r²SCAN predicts that Ag5Al5Ba2 (Amm2, #38) has a modulus of rigidity of 34.5 GPa, a Young's modulus of 87.2 GPa, a Poisson's coefficient ν of 0.27, a mass per unit volume of 5.94 g cm⁻³, a hydrostatic bulk modulus of 61.9 GPa and a universal anisotropy of 0.24.
r²SCAN predicts that B2BiLuO6 (R-3, #148) has a Bi quadrupolar coupling constant CQ (absolute value) of 73.2 MHz, a highest ν_NQR(Bi) of 12.2 MHz, an electric field gradient Vzz at B of 3.14 ×10²¹ V/m², a (Vxx − Vyy)/Vzz at the B site of 0.00, a B quadrupolar coupling constant CQ (absolute value) of 3.08 MHz and a highest ν_NQR(B) of 1.54 MHz.
r²SCAN predicts that IrPdS4V (Imma, #74) has an electron occupation of the 4d subshell per palladium atom of 9.0, a barycentre of the filled part of the Pd 4d band referenced to the Fermi energy of -2.92 eV, an electron occupation of the 5d subshell per iridium atom of 7.5, a barycentre of the filled part of the Ir 5d band referenced to the Fermi energy of -3.28 eV, an electron occupation of the 3d subshell per vanadium atom of 3.7 and a barycentre of the filled part of the V 3d band referenced to the Fermi energy of -2.07 eV.
r²SCAN gives Na3S8SnU3 (R-3m, #166) a site-resolved magnetic moment (U) of 2.16 μB.
r2SCAN+rVV10 predicts that C6H10Cu4I4N8S2 (P-1, #2) has an average Cu Bader charge of 0.45 e, an average C Bader charge of 0.35 e, an average N Bader charge of -0.45 e, an average H Bader charge of 0.09 e, an average S Bader charge of 0.27 e and an average I Bader charge of -0.43 e.
r²SCAN predicts that Ir2MnNb (P4/mmm, #123) has an interband ε2 at 0.5 eV of 69, an interband ε2 at 0.75 eV of 60, an interband ε2 at 1 eV of 42, an interband ε2 at 1.25 eV of 36, an interband ε2 at 1.5 eV of 33 and an interband ε2 at 2 eV of 32.
r²SCAN predicts that Mg8Ir2Cu (C2/m) has an interband ε2 at 0.5 eV of 78, an interband ε2 at 0.75 eV of 53, an interband ε2 at 1 eV of 40, an interband ε2 at 1.25 eV of 28, an interband ε2 at 1.5 eV of 22 and an interband ε2 at 2 eV of 18.
r²SCAN gives EuGaAl3 (I4mm) an average Eu Bader charge of 1.24 e, an average Ga Bader charge of -2.10 e and an average Al Bader charge of 0.29 e.
r²SCAN gives NbScZn4 (F-43m, #216) an unscreened plasma energy of the conduction electrons of 3.38 eV, a lowest bulk plasmon energy of 14.42 eV, an absorptance averaged over the solar spectrum in the opaque limit of 46 %, a visible light transmittance of a 10 nm film of 23 % and a mean imaginary dielectric constant ε₂ due to interband transitions at wavelengths of 800 to 2500 nm of 33.
HSE06 predicts that CrO7P2 (P2_1/c, #14) has a computed minimum direct energy gap of 2.15 eV.
r2SCAN+rVV10 gives ordered Sr1.5Ca0.5Bi (Ibam, #72) a magnetic moment of 0.0 Bohr magnetons per atom.
r²SCAN predicts that As2RuSrTa (I-4m2, #119) has an unscreened plasma energy of the conduction electrons of 2.81 eV, a lowest principal unscreened plasma frequency of 1.20 eV, a lowest bulk plasmon energy of 16.72 eV, an absorptance averaged over the solar spectrum in the opaque limit of 55 %, a visible light transmittance of a 10 nm film of 36 % and a spectral extent of optical hyperbolicity of 0.00 eV.
r²SCAN predicts that CuMn3Pd4 (Fmmm, #69) has an electric field gradient Vzz at Pd of 5.05 ×10²¹ V/m², a (Vxx − Vyy)/Vzz at the Pd site of 0.06, a Pd quadrupolar coupling constant CQ (absolute value) of 80.7 MHz, a highest ν_NQR(Pd) of 24.2 MHz, an electric field gradient Vzz at Cu of -1.72 ×10²¹ V/m² and a (Vxx − Vyy)/Vzz at the Cu site of 0.14.
r²SCAN predicts that PtPb2 (I4/mcm) has a volume per atom of 24 Å^3/atom.
r²SCAN gives H3IrSc (Cmcm, #63) an average Sc Bader charge of 1.79 e, an average Ir Bader charge of -0.74 e and an average H Bader charge of -0.35 e.
r²SCAN predicts that Ga3InMg (P2_1/c, #14) has an electron occupation of the 4p subshell per gallium atom of 2.3 and a barycentre of the filled part of the Ga 4p band referenced to the Fermi energy of -3.49 eV.